Computed values

## Zr8Re [C2/m, monoclinic]
r2SCAN meta-GGA results
calculated density: 7.59 g/cm^3
ΔE vs. competing phases: 24 meV per atom
atomization energy per atom: 5.92 eV atom⁻¹
DOS at E_F: 0.94 per eV per atom